Simulation summary

According to HSE06-D3(BJ)//r2SCAN+rVV10, the etch reaction HfF4(s) + C2H6(g) → HfF3(C2H5)(g) + HF(g) of solid HfF$_{4}$ (C2/c) (remark: only r2SCAN+rVV10 has a lab check's verdict) has an energy of the overall reaction per atom removed of 4.61 eV.

At the ωB97M-V//r2SCAN+rVV10 level, the etch reaction ScF3(s) + C2H6(g) → ScF2(C2H5)(g) + HF(g) of solid ScF$_{3}$ (Pm-3m) (remark: only r2SCAN+rVV10 has a lab check's verdict) shows an energy of the overall reaction per atom removed of 6.35 eV.

According to ωB97M-V//r2SCAN+rVV10, the etch reaction InF3(s) + 3 Hacac(g) → In(acac)3(g) + 3 HF(g) of solid InF$_{3}$ (R-3c) (remark: only r2SCAN+rVV10 has a lab check's verdict) has an energy of the overall reaction per atom removed of 1.70 eV.

According to ωB97M-V//r2SCAN+rVV10, the reaction Li* + F* + 2 CO(g) → Li vacancy + LiF(CO)2(g) at a top Li atom (originally bonded to 5 F) on LiF (100) surface (1.18 nm² cell) (remark: not checked against measurements) has an energy of the overall reaction per atom removed of 3.53 eV.

According to HSE06-D3(BJ)//r2SCAN+rVV10, the reaction Zr* + 4 F* + 2 Al(CH3)3(g) → ZrF2(CH3)2(g) + 2 AlF(CH3)2(g) at the added Zr atom (originally bonded to 6 F) on β-ZrF4(100) with one added ZrF4 unit (1.54 nm² cell) (remark: r2SCAN+rVV10 missed its lab check on which materials etch) has an energy of the overall reaction per atom removed of 2.18 eV.

At the HSE06-D3(BJ)//r2SCAN+rVV10 level, the reaction In* + 3 F* + H(Me2amd)(g) → In vacancy + InF2(Me2amd)(g) + HF(g) (Me2amd = N,N'-dimethylacetamidinate) at a top In atom (originally bonded to 3 O and 3 F) on fluorinated In$_{2}$O$_{3}$(111) surface of the bixbyite phase at a F coverage of 3.4 nm⁻² (1.78 nm² cell) (remark: r2SCAN+rVV10 missed its lab check on which materials etch) shows an energy of the overall reaction per atom removed of 5.36 eV.

According to r2SCAN+rVV10, the etch reaction YF3(s) + 3 HCl(g) → YCl3(g) + 3 HF(g) of solid YF$_{3}$ (Pnma) has an energy of the overall reaction per atom removed of 4.93 eV.

According to RPBE//r2SCAN+rVV10, the reaction Cu* + 2 HCl(g) + NH3(g) → CuCl2(NH3)(g) + H2(g) at the added Cu atom (originally bonded to 3 Cu) on Cu(111) with an adatom (1.37 nm² cell) (remark: not checked against measurements) has an energy of the overall reaction per atom removed of -0.58 eV.

According to HSE06-D3(BJ)//r2SCAN+rVV10, the reaction Hf* + 4 F* + 2 Zn(C2H5)2(g) → Hf vacancy + HfF2(C2H5)2(g) + 2 ZnF(C2H5)(g) at a top Hf atom (originally bonded to already come out onto the surface, 6.3 Å from its site, and has 6 F) on fluorinated m-HfO$_{2}$($\bar{1}$11), F areal density 18.3 × 10¹⁴ cm⁻² (in a rebuilt form of the surface, 1.31 nm² cell) (remark: r2SCAN+rVV10 missed its lab check on which materials etch; the surface has many rebuilt forms, and lower ones may exist; the surface is metastable, as it has a lower form) has an energy of the overall reaction per atom removed of 4.83 eV.

According to rev-vdW-DF2//r2SCAN+rVV10, the reaction Ga* + 3 F* + 2 CH3SH(g) → Ga vacancy + GaF(SCH3)2(g) + 2 HF(g) at a top Ga atom (originally bonded to 3 F and 2 O) on fluorinated β-Ga$_{2}$O$_{3}$(010) with 11.6 F/nm² (1.37 nm² cell) (remark: r2SCAN+rVV10 missed its lab check on which materials etch; the surface is metastable, as it has a lower form) has an energy of the overall reaction per atom removed of 3.53 eV.

According to rev-vdW-DF2//r2SCAN+rVV10, the reaction Al* + 3 H(Me2amd)(g) → Al vacancy holding 3 H + Al(Me2amd)3(g) (Me2amd = N,N'-dimethylacetamidinate) at a top Al atom (originally bonded to 3 O) on unmodified α-Al$_{2}$O$_{3}$(0001) surface (1.37 nm² cell) (remark: r2SCAN+rVV10 missed its lab check on which materials etch) has an energy of the overall reaction per atom removed of -0.98 eV.

At the r2SCAN+rVV10 level, the reaction Zn* + 2 F* + 2 SiCl4(g) → Zn vacancy + ZnCl2(g) + 2 SiFCl3(g) at a top Zn atom (originally bonded to 4 F and 1 O) on fluorinated wurtzite ZnO(10-10), with 11.9 F per nm² (1.34 nm² cell) (remark: this method missed its lab check on which materials etch; the surface is metastable, as it has a lower form) shows an energy of the overall reaction per atom removed of 0.36 eV.

At the RPBE//r2SCAN+rVV10 level, the etch reaction NiCl2(s) + THF(g) → NiCl2(THF)(g) of solid NiCl$_{2}$ (R-3m) (remark: only r2SCAN+rVV10 has a lab check's verdict) shows an energy of the overall reaction per atom removed of 0.49 eV.

According to RPBE//r2SCAN+rVV10, the reaction Ga* + 3 F* + 3 Hhfac(g) → Ga vacancy + Ga(hfac)3(g) + 3 HF(g) at a top Ga atom (originally bonded to 5 F) on GaF$_{3}$(01$\bar{1}$2) at its fivefold site (2.01 nm² cell) (remark: r2SCAN+rVV10 missed its lab check on which materials etch) has an energy of the overall reaction per atom removed of 1.91 eV.

According to HSE06-D3(BJ)//r2SCAN+rVV10, the reaction La* + 3 F* + 2 CO(g) → La vacancy + LaF3(CO)2(g) at a top La atom (originally bonded to 9 F) on LaF3(0001) (1.33 nm² cell) (remark: not checked against measurements) has an energy of the overall reaction per atom removed of 5.25 eV.

According to r2SCAN+rVV10, the etch reaction ZnCl2(s) + Hacac(g) → ZnCl(acac)(g) + HCl(g) of solid ZnCl$_{2}$ (Pna21) has an energy of the overall reaction per atom removed of 1.68 eV.